First-principles data

Task: estimate the HSE06 + SOC result for ordered Bi2Se0.5S2.5 [C2/m, monoclinic].
Answer: S (undoped, third-best conducting axis, 300 K) 614 μV K⁻¹, S (undoped, third-best conducting axis, 600 K) 486 μV K⁻¹ and S (undoped, third-best conducting axis, 900 K) 387 μV K⁻¹

Task: estimate the HSE06 + SOC result for Hg2CdTeSe2 [Cmc21].
Answer: a-axis Seebeck coefficient α_a (undoped, T = 300 K) -430 μV K⁻¹, a-axis Seebeck coefficient α_a (undoped, T = 600 K) -215 μV K⁻¹, a-axis Seebeck coefficient α_a (undoped, T = 900 K) -153 μV K⁻¹, intrinsic Seebeck coefficient along the b axis at room temperature -419 μV K⁻¹, intrinsic Seebeck coefficient along the b axis at 600 K -213 μV K⁻¹ and intrinsic Seebeck coefficient along the b axis at 900 K -152 μV K⁻¹

Task: estimate the r2SCAN + SOC result for ordered Hg0.4Cd0.6Se0.2S0.8 [I-4m2, tetragonal] (remark: The undoped crystal's own electrons and holes change the coefficient by 10 μV/K or more up to 10¹⁸ per cm³ at 600 K and up to 10¹⁹ at 900 K, and the second set's often at heavier doping and lower temperature too. Those values, of which some even have their sign reversed, hang on the gap, and on giving electrons and holes the same relaxation time. r2SCAN usually makes a gap too narrow. HSE06 gives these bands a gap of 0.99 eV).
Answer: Seebeck coefficient S of the undoped material at room temperature -684 μV K⁻¹, Seebeck coefficient S of the undoped material at 600 K -326 μV K⁻¹ and Seebeck coefficient S of the undoped material at 900 K -212 μV K⁻¹

Q: What does HSE06 + SOC give for Au5Cs7O2 [Immm, orthorhombic]?
A: The a-axis Seebeck coefficient α_a (undoped, T = 900 K) is -700 μV K⁻¹, the intrinsic Seebeck coefficient along the b axis at 900 K is -995 μV K⁻¹ and the intrinsic Seebeck coefficient along the c axis at 900 K is -1056 μV K⁻¹.

Task: estimate the r2SCAN + SOC result for Ga5Yb [I4/mmm, tetragonal] (remark: The undoped crystal's own electrons and holes change the coefficient by 10 μV/K or more up to 10²¹ per cm³ at 300 K, up to 10²¹ at 600 K and up to 10²¹ at 900 K, and the second set's often at heavier doping and lower temperature too. Those values, of which some even have their sign reversed, hang on the overlap, and on giving electrons and holes the same relaxation time. r2SCAN can close a real gap).
Answer: Seebeck coefficient S of the undoped material at room temperature -26 μV K⁻¹, Seebeck coefficient S of the undoped material at 600 K -32 μV K⁻¹ and Seebeck coefficient S of the undoped material at 900 K -30 μV K⁻¹

Task: estimate the r2SCAN + SOC result for In2ZnGeN4 [I-42m, tetragonal] (remark: The undoped crystal's own electrons and holes change the coefficient by 10 μV/K or more up to 10¹⁹ per cm³ at 900 K, and the second set's often at heavier doping and lower temperature too. Those values hang on the gap, and on giving electrons and holes the same relaxation time. r2SCAN usually makes a gap too narrow. HSE06 gives these bands a gap of 1.54 eV).
Answer: Seebeck coefficient S of the undoped material at 600 K -496 μV K⁻¹ and Seebeck coefficient S of the undoped material at 900 K -317 μV K⁻¹

Q: What does r2SCAN + SOC give for DyP (dysprosium monophosphide) [Fm-3m, cubic] (remark: The undoped crystal's own electrons and holes change the coefficient by 10 μV/K or more up to 10²⁰ per cm³ at 300 K, up to 10²¹ at 600 K and up to 10²¹ at 900 K, and the second set's often at heavier doping and lower temperature too. Those values, of which some even have their sign reversed, hang on the overlap, and on giving electrons and holes the same relaxation time. r2SCAN can close a real gap. In the DFT code and without spin-orbit coupling, HSE06 gives these bands no gap)?
A: The Seebeck coefficient S of the undoped material at room temperature is -4 μV K⁻¹, the Seebeck coefficient S of the undoped material at 600 K is -9 μV K⁻¹ and the Seebeck coefficient S of the undoped material at 900 K is -12 μV K⁻¹.

Q: What does HSE06 + SOC give for BaMg2Sb2 [P-3m1]?
A: The a-axis Seebeck coefficient α_a (undoped, T = 600 K) is -296 μV K⁻¹, the a-axis Seebeck coefficient α_a (undoped, T = 900 K) is -244 μV K⁻¹, the intrinsic Seebeck coefficient along the c axis at 600 K is 631 μV K⁻¹ and the intrinsic Seebeck coefficient along the c axis at 900 K is 490 μV K⁻¹.